Simulation summary

| Compound | Symmetry | System | Theory | Remark | Result |
|---|---|---|---|---|---|
| radium ytterbium americium oxide Ra₂YbAmO₆ | Fm-3m | - | HSE06 hybrid DFT | - | calculated bandgap 3.07 eV |
| titanium tin antimonide Ti₅SnSb₂ | I4/mcm | Mössbauer signal from 119Sn nuclei | r2SCAN meta-GGA | - | Sn isomer shift relative to CaSnO₃ or SnO₂ 1.65 mm/s; Mössbauer quadrupole splitting of tin -0.98 mm/s; main component Vzz of the EFG tensor at Sn 11.8 ×10²¹ V/m²; quadrupole asymmetry parameter for tin 0.00 |
| TiNb2AuN | P4/mmm | - | r2SCAN meta-GGA | - | number of electrons in occupied 3d states per Ti atom 2.8; titanium 3d band centre (filled states only, Fermi level at zero) -2.07 eV; number of electrons in occupied 4d states per Nb atom 4.1; niobium 4d band centre (filled states only, Fermi level at zero) -2.57 eV; number of electrons in occupied 5d states per Au atom 9.5; gold 5d band centre (filled states only, Fermi level at zero) -5.26 eV |
| HfNi4Al3 | P4/mmm | - | r2SCAN meta-GGA | - | perceptual lightness L* 72; CIELAB red-green coordinate a* 0.00; b* (CIELAB color) -2; colour coordinate C* (CIELAB) 2 |
| Ti-Ga-Sn compound Ti₆GaSn | Amm2 | - | r2SCAN meta-GGA | - | magnetic moment per atom 0.00 Bohr magnetons per atom |
| Cu(O₂)F₂ | C2/m | - | HSE06 hybrid DFT | - | max abs(m) in Cu atomic spheres 0.82 Bohr magnetons; max abs(m) in O atomic spheres 0.56 Bohr magnetons |
| La2Ir4CuAs3 | P-4m2 | - | r2SCAN meta-GGA | - | R(450 nm) 45 %; R(550 nm) 48 %; R(633 nm) 50 %; R(650 nm) 50 % |
| gallium selenide GaSe₂ | P1 | - | r²SCAN+rVV10 shifted to the HSE06 gap | - | refractive index at 589 nm at 39° to the c axis 2.90; refractive index for 589 nm light polarised at an angle of 40° to the a-axis 2.99; refractive index for 589 nm light polarised at an angle of 51° to the a-axis 3.34 |
| Zr-V-Pt compound ZrVPt₆ | P4/mmm | - | r2SCAN meta-GGA | - | number of electrons in occupied 4d states per Zr atom 2.9; zirconium 4d band centre (filled states only, Fermi level at zero) -3.91 eV; number of electrons in occupied 3d states per V atom 3.7; vanadium 3d band centre (filled states only, Fermi level at zero) -2.14 eV; number of electrons in occupied 5d states per Pt atom 9.0; platinum 5d band centre (filled states only, Fermi level at zero) -3.75 eV |
| yttrium gold oxide YAuO₂ | P6₃/mmc | - | r2SCAN meta-GGA | - | valence-band hole effective mass within the ab plane 0.86 mₑ; effective hole mass along the crystallographic c axis 8.7 mₑ |
| V-Cr-Zn compound V₂CrZn | P4/mmm | - | r2SCAN meta-GGA | metallic, and in good metals electrons carry most of the heat | Pugh's ductility index (B/G) 1.99; longitudinal wave speed cL 6.33 km s⁻¹; shear wave velocity 3.48 km s⁻¹; mean sound velocity vm 3.88 km s⁻¹; Debye temperature θD 492 K; minimum lattice thermal conductivity 1.3 W/(m K) |
| thallium chromium bromide Tl₅CrBr₈ | Cmmm | - | r²SCAN+U+rVV10 | - | magnetic moment per atom 0.00 Bohr magnetons per atom |
| ordered K₀.₅Na₀.₅ScCl₄ | P2/m | - | r²SCAN+rVV10 | - | energy spacing of the two uppermost valence bands 0.00 eV |
| Ag-Ga-Sn compound Ag₉Ga₂Sn | P4/mmm | - | r2SCAN meta-GGA | - | shortest Ag–Ga bond length 2.87 Å; shortest Ag–Ag bond length 2.88 Å; shortest Ag–Sn bond length 2.91 Å |
| C₆H₆KLiO₇ | P-1 | - | r²SCAN+rVV10 shifted to the HSE06 gap | - | optical absorption edge at 1 μm⁻¹ (direct transitions only) 6.45 eV; calculated E_onset − Eg 0.17 eV; optical absorption edge at 10 μm⁻¹ (direct transitions only) 7.57 eV; direct contribution to the absorption coefficient at 589 nm 0.00 per μm; photovoltaic efficiency limit of a 0.5 μm film from direct optical transitions 0.0 % |
| Nd5Pm3N8 | R-3m | - | r2SCAN meta-GGA | - | electron effective mass m* 0.12 mₑ |